Computed values

Formula	Case	Theory	Remark	Result
gaseous SnBrI2⁻	singlet, anion of: bromodiiodotin	ωB97X-D3(BJ)	-	E_ZPE 0.046 eV
elementary step AlH(CH3)Cl* → AlH(CH3)* + Cl* at the Al/Co-terminated (110) surface of CoAl	-	RPBE//rev-vdW-DF2	-	barrier height from the adsorbed reactant to the transition state 0.11 eV; transition-state energy referenced to the vapour-phase reactant -1.85 eV
ZnO	V_O-H_i associate, defect charge +1, point group C3v	r2SCAN meta-GGA	the H fills the vacancy	average distance between the defect H and its 3 neighbouring Zn atoms in a supercell of 72 lattice sites sampled at a single k-point 1.914 angstrom; total magnetic moment (spin contribution) 0 μB
β-Si3N4	Si_i center, spin-polarized, total moment 1 μB at charge state +1 and 0 μB at charge state 0	HISS	the spin is unsure; such values missed their lab check	E(q = +1, R_eq of q = 0) − E(q = +1, R_eq of q = +1) 1.23 eV; Huang–Rhys factor in charge state +1, starting from the geometry of charge state 0 31; effective phonon energy at charge +1, +1/0 configuration coordinate 35 meV; E(q = 0, R_eq of q = +1) − E(q = 0, R_eq of q = 0) 0.79 eV; Huang–Rhys factor in charge state 0, starting from the geometry of charge state +1 16; effective phonon energy at charge 0, +1/0 configuration coordinate 41 meV
Si(110):H with one Si–H bond per top-layer atom	butanethiol adsorbed, 1.25 nm² supercell, gas pressure 10 Pa	transition-state theory on r2SCAN+rVV10	not checked against measurements	log10 of the equilibrium fractional coverage of the molecular (non-dissociated) precursor state at 250 °C, ignoring its reactions -9.4
cyclo[CCCH2CH2CCHCH2CH](ads) + O(ads) → cyclo[CCCH2CH2CCCH2CH](ads) + OH(ads) on Ir(111)	-	optB88-vdW//rev-vdW-DF2	the same calculation in rev-vdW-DF2 missed its lab check	energy barrier measured from the isolated adsorbed reactants 1.44 eV
bare NiAl(110)	O atom (in C3NiO3; bonded to C; O-C 1.17 Å; one of 2 alike) of reacted Ni(CO)4 (split into C3NiO3 (on Al and Ni) and CO (on Ni)), coverage 1.08 per nm²	PBEsol ΔSCF on r2SCAN+rVV10 geometries	not checked against measurements; other products may be lower	ΔE_B(O 1s) relative to C-bonded O in Ni(CO)4 gas with the surface's pre-adsorption work function added -4.04 eV
V_O in amorphous In-Zn-O (In:Zn = 1:2 at. ratio)	156-atom supercell, sample 4	DD-PBE0 + transition-state theory with r2SCAN prefactors	a learned potential made the glass; not checked against measurements	log₁₀ D_q (cm² s⁻¹), q = +2, at 100 °C -16.8; log₁₀ D_q (cm² s⁻¹), q = +2, at 200 °C -13.7; log₁₀ D_q (cm² s⁻¹), q = +2, at 300 °C -11.8; log₁₀ D_q (cm² s⁻¹), q = +2, at 400 °C -10.5
bond scission of adsorbed Co(CO)3(NO) that gives Co(CO)3* and NO* on the Si-terminated (111) surface of CoSi2	-	harmonic transition-state theory on optB88-vdW//rev-vdW-DF2	the same calculation in rev-vdW-DF2 missed its lab check on barriers; the path may rise further; only an estimate, as no saddle converged	log10 of the forward rate coefficient in s⁻¹ at 200 °C 7.1; log10 of the forward rate coefficient in s⁻¹ at 300 °C 7.9; log10 of the forward rate coefficient in s⁻¹ at 400 °C 8.5; log10(k_rev/s⁻¹) at 300 °C, per site at unit coverages -1.7; reactive sticking coefficient at 300 °C (log10) -4.7
gaseous IrS2⁺	singlet, rearranged, cation of: iridium disulfide	ωB97X-D3(BJ)	a ground state's spin is unsure	Ir partial atomic charge (Hirshfeld) 0.46 e; Hirshfeld net atomic charge on each sulfur 0.27 e
amorphous InGaZnO4 of low density (5.53 g/cm³)	O atom (bonded to 2 In, 1 Ga and 1 Zn; 3.98 Å from the defect) at an O vacancy (charge +2; the missing O was bonded to 3 In and 1 Ga; nearest metals Ga at 2.1 Å, In at 2.4 Å, In at 2.4 Å, In at 2.6 Å and In at 3.1 Å)	r2SCAN meta-GGA	not checked against measurements; a learned potential made the glass; without the cell's charged background, about 0.2 eV higher per unit of positive charge; with the core hole its sign may differ	ΔE_B(O 1s, initial state) with respect to the pristine-film O average 0.21 eV; initial-state O 1s core-level binding energy shift relative to the same atom in the defect-free structure -0.12 eV
F solutes at the asymmetric Σ75 52.2° (3 -4 0)/(2 -11 10) interface in fcc Cu	energetically lowest configuration sampled, 8.34 solute atoms per square nanometre	RPBE	not checked against measurements; the solute changed the boundary's structure	segregation energy from its most stable site in bulk Cu, mean per solute atom (negative if bound) -1.39 eV
one Bi atom on free-standing monolayer 1H-MoS2 with three empty S columns about one ring	-	rev-vdW-DF2 on r2SCAN+rVV10 geometries	not checked against measurements; leaving the opening costs more	E_b for penetration through the sheet, from the landing site 2.45 eV
B20 CoSi	Al_Si center	RPBE	not checked against measurements	minimum principal component of the elastic dipole tensor (positive = expansive) 2.4 eV; intermediate eigenvalue of the elastic dipole tensor (positive for lattice expansion) 2.4 eV; largest principal value of the elastic dipole tensor (positive for lattice expansion) 5.1 eV
one Ca adatom on Stone-Wales-defective free-standing graphene	-	HSE06+rVV10 on r2SCAN+rVV10 geometries	the same calculation in r2SCAN+rVV10 missed its lab check	maximum binding energy over all sites, relative to the free atom (positive = bound) 2.03 eV; E_TS (through-sheet penetration, free atom = 0) 6.59 eV; most favourable site energy, adatom on the perfect sheet taken as zero -1.13 eV; transition-state energy of through-layer migration, adatom on the pristine layer as reference 7.50 eV
aqueous cleavage of the In-O bond of In(OH)2(H2O)-OZn(OH)(H2O)2 (a cluster model of an oxide of In, Ga, Zn or Sn, such as IGZO or ITO) by HF2⁻	plus 3 explicit H2O, etchant conc. 1 M, route beginning with attachment of the incoming group to the metal	LC-ωPBE-D3(BJ)/SMD//B3LYP-D4	this method missed its lab check; the change with temperature is unreliable; the metal has fewer neighbors than in many solids, so may react far more easily than its film; the metal may hold too few waters; ωB97M-V's barriers on metals are below measured ones; forms with a further bridge, which can be much lower, were left out	per-bond log10 TST rate (rate in s⁻¹) for 1 M etchant at T = 80 °C 8.3
amorphous Ta2O5 with 4.7 OH per nm²	reaction O-[C4H12NSi]* + HfCl4 → O-HfCl3* + [C4H12NSi]Cl at a full inhibitor layer of bis(dimethylamino)dimethylsilane (bound by SiMe2(NMe2)2 + H* → SiC4H12N* + C2H7N; 3.1 per nm²), 1.27 nm² cell, gas at 10 Pa	transition-state theory on HSE06-D3(BJ)//r2SCAN+rVV10	not checked against measurements; one patch of a glass that a learned potential made; the slab has a lower form; with estimated vibrations	decadic logarithm of the rate coefficient in s⁻¹ for reaction out of the adsorbed state at 250 °C -5.0
OH⁻ attack on a GeF3-SiH3 cluster representing SiGe with Ge–Si bond rupture in aqueous medium	with 3 extra explicit water molecules and 1 M etchant, via an associative route	PBE0-D3(BJ)/SMD//B3LYP-D4	this method missed its lab check	ΔG of the reactant complex vs. separated reactants (25 °C) 34.3 kJ mol⁻¹; ΔG(INT) vs. separated reactants (adduct, 25 °C) -62.8 kJ mol⁻¹; Gibbs energy of the second transition state relative to the separated reactants (Ge-O forms, Ge-Si breaks and H transfer, 25 °C) 84.8 kJ/mol; free energy of the product complex with respect to the isolated reactants at 25 °C -77.5 kJ mol⁻¹
polar orthorhombic (Pca21) ZrO2 with Ce on 6.25% of the cation sites	(001) film at -3% biaxial strain, one quasi-random Zr30Ce2O64 cell, single domain, axis 1 the long one and 3 along the polarization as counted from fluorite	DFT-LDA	not checked against measurements; functionals disagree widely	piezoelectric tensor element e33 -0.98 C/m2
TS3 (aqueous Si–O cleavage by H2PO4⁻, Si(OSiH3)F2-OSiH3 cluster model of SiO2)	3 further explicit waters, etchant at 1 mol/L, associative path; at this point: H transfer	B3LYP-D4/C-PCM	-	internuclear distance of the scissile Si–O bond to the leaving group 1.858 angstrom; unsigned wavenumber of the imaginary mode 150 1/cm
gaseous OsCp	name: (cyclopentadienyl)osmium	r2SCAN-D4//ωB97X-D3(BJ)	not checked against measurements; a structure keeps a stray imaginary mode	first adiabatic ionization energy 6.25 eV; VEA 0.78 eV
c-[C(C(C)(CH3))CHCC(CH2)CHCH] adsorbed on Ru(0001)	-	r2SCAN+rVV10//rev-vdW-DF2	the same calculation in rev-vdW-DF2 missed its lab check	formation energy (reference species: CH4(g), H2(g)) 9.02 eV
the gas-phase reaction RuHF2 → RuF + HF	-	PBE0-D3(BJ)	not checked against measurements; the saddle lies below the separated products	one-step enthalpic barrier at 298 K 142.5 kJ mol⁻¹; single-step entropy of the transition state relative to the reactants at 298 K and 1 bar 5 J/(mol K)
NH3 adsorbed on the amorphous SiO2 surface carrying 4.1 OH per square nanometre	molecular adsorbate, areal density 0.69 nm⁻²	r2SCAN+rVV10	this method missed its lab check; one small patch, and a learned potential made the glass; the surface is metastable, as it has a lower form	adsorption energy, negative when adsorption is favourable -0.90 eV